Simulation summary

crystal & space group & case & method & remark & result \\
\hline
Rh5CuAl6 & Cmmm & - & DFT-HSE06 & - & volume 13.1 Å³ per atom \\
Cd$_4$Pd$_2$GaAl & P$\bar{6}$m2 & ε$_{biax}$ = +2.4% in the (0001) plane & r2SCAN-L & - & theoretical band gap 0.00 eV \\
MgCd$_3$Se$_2$Te$_2$ & P3m1 & - & DFT-r2SCAN & - & shear modulus (Hill average) 14.03 GPa; Young's modulus (Hill average) 38.09 GPa; elastic constant C11 64.42 GPa; elastic constant C12 36.79 GPa; elastic constant C13 31.14 GPa \\
ScTlS$_2$ & R$\bar{3}$m & - & MACE-MPA-0 (machine-learned potential) & - & elastic constant C44 24.00 GPa; Poisson's ratio (Hill average) 0.260; longitudinal speed of sound in a polycrystal 3.858 km/s; transverse speed of sound in a polycrystal 2.198 km/s; elastic Debye temperature 253.3 K \\
BiSb$_2$Te$_3$ & P$\bar{3}$m1 & - & DFT-PBEsol & doubtful: it includes the strain energy of another functional's geometry & formation energy -0.13 eV per atom \\
Sr4In4AsP3 & Pm & - & PET-OMAD-S (machine-learned potential) & - & lowest optical phonon at the zone centre (negative if imaginary) 44.96 cm⁻¹ \\
CaPb$_2$S$_3$ & I4/mmm & - & DFT-PBEsol & - & theoretical band gap 0.88 eV \\
CaTi$_2$O$_5$ & P$\bar{1}$ & - & DFT-PBEsol & - & onset of strong absorption (10 per μm) 3.240 eV; reflectance at 589 nm 18.99 %; refractive index at 589 nm 2.545; extinction coefficient at 589 nm 0.000; refractive index at 193 nm 1.962; extinction coefficient at 193 nm 1.285 \\
Ir4HgGa3 & P4/mmm & - & PET-MAD-S 1.6 (machine-learned potential) & - & shear modulus (Hill average) 63.37 GPa; Young's modulus (Hill average) 172.2 GPa; elastic constant C11 287.1 GPa; elastic constant C12 152.9 GPa; elastic constant C13 174.4 GPa; elastic constant C33 254.2 GPa \\
Ag2P2O7 & C2/m & - & MACE-MPA-0 (machine-learned potential) & - & formation energy -1.57 eV per atom \\
Si$_3$GeO$_8$ & Immm & - & PET-OMat-S (machine-learned potential) & - & volume 8.5 Å³ per atom \\
MnAu6Ag2 & C2/m & - & PET-OMat-S (machine-learned potential) & - & volume 17.6 Å³ per atom \\
CaLaGdCu$_6$ & P$\bar{6}$m2 & - & DFT-r2SCAN & - & density of states within about 0.4 eV of the Fermi level 0.581 states/eV per atom; spin polarisation near the Fermi level 4.25 %; largest spin moment on one atom 7.234 μB \\
Pd$_3$Co$_4$Ru & Cm & - & DFT-r2SCAN & doubtful & formation energy 0.09 eV per atom \\
Pt3Al5 & Cmmm & on the lattice of Pt3Cu5 & DFT-PBEsol & - & density of states within about 0.2 eV of the Fermi level 0.223 states/eV per atom \\
ZnAl$_2$O$_4$ spinel & - & under uniaxial strain of -1% in the [110] direction & DFT-r2SCAN & - & electron effective mass 0.37 electron masses \\